DFT results

| Formula | Space group | System | Functional | Remark | Formation energy [eV per atom] | experiment |
|---|---|---|---|---|---|---|
| rhombohedral magnesium cadmium zinc oxide MgCd2Zn3O6 | R3 | - | r2SCAN+rVV10 | - | -1.69 | - |
| MnP-type nickel monosilicide | Pnma | - | PBEsol | - | -0.59 | formation enthalpy -83.9 kJ/mol (298 K) |
| monoclinic ordered Hf0.25Zr0.25Ti0.5Si2 | Cm | - | PBE | doubtful: it includes the strain energy of another functional's geometry | -0.57 | - |
| monoclinic ordered Ga0.25Al0.75P | Cc | - | PET-OMat-S (machine-learned potential) | - | -0.58 | - |
| Mo3Se2S4 | - | sheet | PBEsol | doubtful: it includes the strain energy of another functional's geometry | -0.88 | - |
| tetragonal potassium nickel selenide KNi2Se2 | I4/mmm | - | r2SCAN | - | -0.59 | - |
| tetragonal NbCo2Al intermetallic | P4/mmm | - | PBE | - | -0.36 | - |
| delta2-molybdenum mononitride | - | - | PET-MAD-S 1.6 (machine-learned potential) | - | -0.29 | MoN (phase not stated): formation enthalpy -17 kcal/mol |
| tetragonal lanthanum niobate | - | - | MACE-MPA-0 (machine-learned potential) | - | -3.28 | - |
| 6R-tantalum(IV) sulfide | - | free-standing 2D crystal, 1 layer | MACE-MPA-0 (machine-learned potential) | doubtful: it includes the strain energy of another functional's geometry | -1.03 | - |
| tetragonal RuCuAl4 intermetallic | I422 | - | rev-vdW-DF2 | doubtful: it includes the strain energy of another functional's geometry | -0.32 | - |
| Ta2O5 | Pmmn | - | r2SCAN+D3(BJ) | doubtful: it includes the strain energy of another functional's geometry | -3.07 | Ta2O5 (phase not stated): formation enthalpy -2090.9 kJ/mol (298 K) |
| monoclinic lead zirconium hafnium oxide Pb3ZrHf2O9 | Cm | - | PBE | doubtful: it includes the strain energy of another functional's geometry | -2.53 | - |
| rhombohedral Au6AsPS6 | R3 | - | PET-MAD-S 1.6 (machine-learned potential) | - | -0.10 | - |
| trigonal ordered Mg0.5Zn0.5S0.5Se0.5 | P3m1 | - | RPBE | doubtful: it includes the strain energy of another functional's geometry | -1.01 | - |
| hexagonal niobium digermanide | P6_222 | - | PBE | doubtful: it includes the strain energy of another functional's geometry | -0.32 | formation enthalpy -87.1 kJ/mol, or -0.301 eV/atom (hexagonal, 298 K, derived from disproportionation temperature and thermodynamic data) |